Computed values

* ordered CdTe0.25Se0.25S0.5 [I-42m, No. 121]: PBEsol, with HSE06's band energies acoustic-phonon contribution to the hole resistivity, to the nearest 5% 5 %, hole transport lifetime τ_tr 28 fs, hole mobility μ_h along the tetragonal, trigonal or hexagonal c axis 47 cm2/V·s, hole mobility along the highest-mobility axis (full matrix elements) 83 cm2/V·s, magnitude of the thermoelectric power α for hole doping of 10¹⁸ cm⁻³ within that model 410 uV/K, hole DOS effective mass from the HSE06 band structure 0.58 mₑ
* CuPN2 [I-42d], carriers: holes: PBEsol, with HSE06's band energies acoustic-phonon contribution to the hole resistivity, to the nearest 5% 5 %, hole DOS effective mass from the HSE06 band structure 6.27 mₑ
* gallium phosphide: PBEsol, with HSE06's band energies acoustic-phonon contribution to the hole resistivity, to the nearest 5% 30 %, hole transport lifetime τ_tr 73 fs, hole mobility along the highest-mobility axis (full matrix elements) 260 cm2/V·s, magnitude of the thermoelectric power α for hole doping of 10¹⁸ cm⁻³ within that model 430 uV/K, hole DOS effective mass from the HSE06 band structure 0.87 mₑ, weighted hole mobility μ(m*_DOS/m_e)^(3/2) 210 cm2/V·s
* chalcopyrite As2BeSi, carriers: holes: PBEsol, with HSE06's band energies acoustic-phonon contribution to the hole resistivity, to the nearest 5% 25 %, hole DOS effective mass from the HSE06 band structure 0.60 mₑ
* AlGa2P3 [P3m1, No. 156]: PBEsol, with HSE06's band energies acoustic-phonon contribution to the hole resistivity, to the nearest 5% 20 %, hole transport lifetime τ_tr 63 fs, hole mobility μ_h along the tetragonal, trigonal or hexagonal c axis 130 cm2/V·s, hole mobility along the highest-mobility axis (full matrix elements) 230 cm2/V·s, magnitude of the thermoelectric power α for hole doping of 10¹⁸ cm⁻³ within that model 450 uV/K, hole DOS effective mass from the HSE06 band structure 0.87 mₑ
* MoS2 [P63/mmc]: PBEsol, with HSE06's band energies acoustic-phonon contribution to the hole resistivity, to the nearest 5% 70 %, hole transport lifetime τ_tr 240 fs, hole mobility μ_h along the tetragonal, trigonal or hexagonal c axis 350 cm2/V·s, hole mobility along the highest-mobility axis (full matrix elements) 830 cm2/V·s, magnitude of the thermoelectric power α for hole doping of 10¹⁸ cm⁻³ within that model 380 uV/K, hole DOS effective mass from the HSE06 band structure 0.63 mₑ
* beta-magnesium arsenide [P-3m1, No. 164], carriers: holes: PBEsol, with HSE06's band energies acoustic-phonon contribution to the hole resistivity, to the nearest 5% 5 %, hole DOS effective mass from the HSE06 band structure 0.51 mₑ
* Y2TeS2 [P-3m1], carriers: holes: PBEsol, with HSE06's band energies acoustic-phonon contribution to the hole resistivity, to the nearest 5% 0.00 %, hole DOS effective mass from the HSE06 band structure 0.48 mₑ
* ruthenium(II) bromide [P-3m1, No. 164], carriers: holes: PBEsol, with HSE06's band energies acoustic-phonon contribution to the hole resistivity, to the nearest 5% 40 %, hole DOS effective mass from the HSE06 band structure 6.39 mₑ